DFT results

compound & case & functional & remark & result \\
\hline
gas-phase reaction TaCl4(NiPr2) → TaCl4 + NiPr2 & - & r²SCAN-D4//PBE0-D3(BJ) & not checked against measurements & bond dissociation enthalpy at 298 K 290.0 kJ mol⁻¹ \\
gas-phase reaction SeFCl → SeCl + F & - & PBE0-D3(BJ) & - & bond dissociation enthalpy at 298 K 320.3 kJ mol⁻¹; molar reaction entropy Δ_rS_m at 298 K and 1 bar 115 J/(mol K) \\
gas-phase reaction VCp2 → VCp + Cp & - & r²SCAN-D4//PBE0-D3(BJ) & not checked against measurements & bond dissociation enthalpy at 298 K 486.5 kJ mol⁻¹ \\
the gas-phase reaction RhCp(CO)(PEt3) → RhCp(PEt3) + CO & - & r²SCAN-D4//PBE0-D3(BJ) & not checked against measurements; a ground state's spin is unsure & bond dissociation enthalpy at 298 K 278.2 kJ mol⁻¹ \\
gas-phase reaction BMe2(Me-amd) → BMe(Me-amd) + Me & Me-amd: N,N'-dimethylacetamidinato & CCSD(T)//PBE0-D3(BJ) & not checked against measurements & bond dissociation enthalpy at 298 K 337.2 kJ mol⁻¹ \\
gas-phase reaction Ag(C5Me5) → Ag + C5Me5 & - & ωB97M-V//PBE0-D3(BJ) & not checked against measurements & bond dissociation enthalpy at 298 K 109.5 kJ mol⁻¹; reaction Gibbs free energy at 298 K and 1 bar 67 kJ mol⁻¹; reaction Gibbs free energy at 500 K and 1 bar 38 kJ mol⁻¹; reaction Gibbs free energy at 700 K and 1 bar 8 kJ mol⁻¹ \\
gas-phase reaction Ba(iPr-amd)2 → Ba(iPr-amd) + iPr-amd & iPr-amd: N,N'-diisopropylacetamidinato & r²SCAN-D4//PBE0-D3(BJ) & not checked against measurements & bond dissociation enthalpy at 298 K 366.5 kJ mol⁻¹ \\
gas-phase reaction HfI3 → HfI2 + I & - & ωB97M(2)//PBE0-D3(BJ) & not checked against measurements & bond dissociation enthalpy at 298 K 356.4 kJ mol⁻¹ \\
the gas-phase reaction Ga(allyl)3 → Ga(allyl)2 + allyl & - & ωB97M(2)//PBE0-D3(BJ) & not checked against measurements & bond dissociation enthalpy at 298 K 248.3 kJ mol⁻¹ \\
gas-phase reaction V(NCO)4 → V(NCO)3 + NCO & - & ωB97M-V//PBE0-D3(BJ) & not checked against measurements; unsure, as CCSD(T) disagrees & bond dissociation enthalpy at 298 K 297.6 kJ mol⁻¹; reaction Gibbs free energy at 298 K and 1 bar 251 kJ mol⁻¹; reaction Gibbs free energy at 500 K and 1 bar 217 kJ mol⁻¹; reaction Gibbs free energy at 700 K and 1 bar 183 kJ mol⁻¹ \\
gas-phase reaction Ga(iPr-fmd)3 → Ga(iPr-fmd)2 + iPr-fmd & iPr-fmd: N,N'-diisopropylformamidinato & ωB97M-V//PBE0-D3(BJ) & not checked against measurements & bond dissociation enthalpy at 298 K 368.5 kJ mol⁻¹; reaction Gibbs free energy at 298 K and 1 bar 295 kJ mol⁻¹; reaction Gibbs free energy at 500 K and 1 bar 243 kJ mol⁻¹; reaction Gibbs free energy at 700 K and 1 bar 193 kJ mol⁻¹ \\
the gas-phase reaction SeMe(NEt2) → SeMe + NEt2 & - & PBE0-D3(BJ) & not checked against measurements & bond dissociation enthalpy at 298 K 189.2 kJ mol⁻¹; molar reaction entropy Δ_rS_m at 298 K and 1 bar 178 J/(mol K) \\
gas-phase reaction WCl3(OiPr)3 → WCl2(OiPr)3 + Cl & - & r²SCAN-D4//PBE0-D3(BJ) & the functionals disagree widely & bond dissociation enthalpy at 298 K 325.7 kJ mol⁻¹ \\
gas-phase reaction La(vinyl)3 → La(vinyl)2 + vinyl & - & r²SCAN-D4//PBE0-D3(BJ) & not checked against measurements & bond dissociation enthalpy at 298 K 302.1 kJ mol⁻¹ \\
gas-phase reaction Bi(NiPr2)3 → Bi(NiPr2)2 + NiPr2 & - & ωB97M(2)//PBE0-D3(BJ) & not checked against measurements & bond dissociation enthalpy at 298 K 164.3 kJ mol⁻¹ \\
gas-phase reaction HfMe4 → HfMe3 + Me & - & ωB97M-V//PBE0-D3(BJ) & not checked against measurements & bond dissociation enthalpy at 298 K 344.6 kJ mol⁻¹; reaction Gibbs free energy at 298 K and 1 bar 298 kJ mol⁻¹; reaction Gibbs free energy at 500 K and 1 bar 264 kJ mol⁻¹; reaction Gibbs free energy at 700 K and 1 bar 231 kJ mol⁻¹ \\